CaGaAlSe₂S₂ in P2₁, monoclinic, (010) biaxial strain, ε∥ = +1.6%, ε⊥ = 0 by r2SCAN+D3(BJ)-ATM -> strain-induced change in total energy 4.944 meV/atom, average of the two in-plane principal stresses (tension taken as positive) 1.965 GPa
NaCl-type BaO, +1.6% strain applied along the [001] axis by DFT (r2SCAN) -> strain-induced change in total energy 1.694 meV/atom, σ (uniaxial, tension positive) 1.547 GPa
SrMoF₆ in I4/m, tetragonal, -2% strain applied along the [110] axis by MACE-MPA-0 (machine-learned potential) (remark: doubtful) -> strain-induced change in total energy 2.849 meV/atom, σ (uniaxial, tension positive) -1.559 GPa
SnSi₇ in R3, rhombohedral, under biaxial strain of +1.5% in the (0001) plane by optPBE-vdW -> strain-induced change in total energy 3.854 meV/atom, average of the two in-plane principal stresses (tension taken as positive) 2.018 GPa
zinc-blende BeS in F-43m, -1.5% biaxial strain in the (110) plane by DFT-PBEsol -> strain-induced change in total energy 4.819 meV/atom, average of the two in-plane principal stresses (tension taken as positive) -3.431 GPa
Ge₂SSe₃ in Cm, monoclinic, under biaxial strain of -3.6% in the (001) plane by rVV10 -> strain-induced change in total energy 15.20 meV/atom, average of the two in-plane principal stresses (tension taken as positive) -2.526 GPa
Pd in Fm3̄m, cubic, under biaxial strain of -1.5% in the (111) plane by GFN1-xTB (tight binding) -> strain-induced change in total energy 1.529 meV/atom, average of the two in-plane principal stresses (tension taken as positive) -1.763 GPa
Al₂BP₃ in P3m1, trigonal, +1% strain applied along the [0001] axis by rSCAN -> strain-induced change in total energy 1.201 meV/atom, σ (uniaxial, tension positive) 2.228 GPa
Ga2Al3PSb4 in R3m, +4.5% shear strain between [0001] and [11-20] by MACE-MPA-0 (machine-learned potential) -> strain-induced change in total energy 4.104 meV/atom, shear component of the stress tensor 1.052 GPa
Mg₂Al₂Te₄Se in P3̄m1, trigonal, -1% strain applied along the [11̄00] axis by r2SCAN+rVV10 -> strain-induced change in total energy 0.582 meV/atom, σ (uniaxial, tension positive) -0.654 GPa
Ba₄SiGeS₄Se₄ in Pm, monoclinic, +0.75% strain applied along the [010] axis by DFT (r2SCAN) -> strain-induced change in total energy 0.266 meV/atom, σ (uniaxial, tension positive) 0.372 GPa
BaSe3 in P-421m, +3.6% uniaxial strain along [100], other dimensions held by PET-MAD-S 1.6 (machine-learned potential) -> strain-induced change in total energy 6.032 meV/atom, σ (uniaxial, tension positive) 1.755 GPa
YZnPO in R3̄m, rhombohedral, +4.5% shear deformation between [11̄00] and [112̄0] by DFT (r2SCAN) -> strain-induced change in total energy 6.597 meV/atom, shear component of the stress tensor 2.855 GPa
Ti₂GaGe₃ in Amm2, orthorhombic, under biaxial strain of +0.8% in the (001) plane by PET-OMAD-S (machine-learned potential) -> strain-induced change in total energy 1.674 meV/atom, average of the two in-plane principal stresses (tension taken as positive) 2.098 GPa
Al₄NP₃ in Amm2, orthorhombic, (001) biaxial strain, ε∥ = +1.5%, ε⊥ = 0 by PET-OMAD-S (machine-learned potential) -> strain-induced change in total energy 5.086 meV/atom, average of the two in-plane principal stresses (tension taken as positive) 3.015 GPa
Mg₂Zn₃Te₅ in I4̄m2, tetragonal, ε = +1.5% along [110], all other strain components zero by DFT (LDA) -> strain-induced change in total energy 1.298 meV/atom, σ (uniaxial, tension positive) 0.922 GPa
Ge₅SSe₂Te₂ in R3m, rhombohedral, (0001) biaxial strain, ε∥ = +2%, ε⊥ = 0 by DFT-PBEsol -> strain-induced change in total energy 7.710 meV/atom, average of the two in-plane principal stresses (tension taken as positive) 2.559 GPa
Ti in P6/mmm, hexagonal, -1.5% strain applied along the [0001] axis by GFN1-xTB (tight binding) -> strain-induced change in total energy 1.935 meV/atom, σ (uniaxial, tension positive) -3.289 GPa
Ag₂CuAsTe₄ in I4̄, tetragonal, under biaxial strain of +2% in the (110) plane by PET-OMAD-S (machine-learned potential) -> strain-induced change in total energy 4.799 meV/atom, average of the two in-plane principal stresses (tension taken as positive) 1.296 GPa
zinc blende MgSe in F4̄3m, cubic, (110) biaxial strain, ε∥ = -2.25%, ε⊥ = 0 by MS1 -> strain-induced change in total energy 10.06 meV/atom, average of the two in-plane principal stresses (tension taken as positive) -2.762 GPa
GaAlN₂ in R3̄m, rhombohedral, +3% shear deformation between [0001] and [11̄00] by DFT-PBEsol -> strain-induced change in total energy 3.659 meV/atom, shear component of the stress tensor 4.413 GPa
wurtzite InN in P63mc, +3.6% shear strain between [1-100] and [11-20] by GFN1-xTB (tight binding) -> strain-induced change in total energy 2.169 meV/atom, shear component of the stress tensor 1.111 GPa
Y₂O₂Te in I4/mmm, tetragonal, (110) biaxial strain, ε∥ = +1.6%, ε⊥ = 0 by DFT (r2SCAN) -> strain-induced change in total energy 5.610 meV/atom, average of the two in-plane principal stresses (tension taken as positive) 3.007 GPa
HgZn₄Se₂Te₃ in R3m, rhombohedral, -2.4% strain applied along the [112̄0] axis by Stillinger-Weber (force field) -> strain-induced change in total energy 3.621 meV/atom, σ (uniaxial, tension positive) -1.886 GPa
Cd₃ZnSe₃Te in Pm, monoclinic, under biaxial strain of -2.4% in the (010) plane by DFT-PBEsol -> strain-induced change in total energy 7.304 meV/atom, average of the two in-plane principal stresses (tension taken as positive) -1.673 GPa
Mg2ZnCdTe4 in Pm, +2.4% biaxial strain in the (001) plane, other dimensions held by DFT (r2SCAN) -> strain-induced change in total energy 10.45 meV/atom, average of the two in-plane principal stresses (tension taken as positive) 2.018 GPa
2H-WS2 in P63/mmc, +0.75% uniaxial strain along [11-20] by rev-vdW-DF2 -> strain-induced change in total energy 0.664 meV/atom, σ (uniaxial, tension positive) 1.677 GPa
B3As2Sb in I-4m2, +6.75% shear strain between [001] and [110] by DFT (r2SCAN) -> strain-induced change in total energy 28.90 meV/atom, shear component of the stress tensor 9.069 GPa
MgBiO₃ in R3̄, rhombohedral, under biaxial strain of -1% in the (101̄0) plane by r2SCAN+D4 -> strain-induced change in total energy 2.082 meV/atom, average of the two in-plane principal stresses (tension taken as positive) -2.515 GPa
Cu₂CdSnSeTe₃ in Cm, monoclinic, -3% strain applied along the [010] axis by HISS -> strain-induced change in total energy 5.347 meV/atom, σ (uniaxial, tension positive) -1.993 GPa
CaSnS2 in P4/mmm, +3% biaxial strain in the (001) plane, other dimensions held by hybrid DFT (HSE06) -> strain-induced change in total energy 18.43 meV/atom, average of the two in-plane principal stresses (tension taken as positive) 3.868 GPa
WMo2Se2Te4 in P3m1, -1% biaxial strain in the (0001) plane by rVV10 -> strain-induced change in total energy 2.484 meV/atom, average of the two in-plane principal stresses (tension taken as positive) -1.593 GPa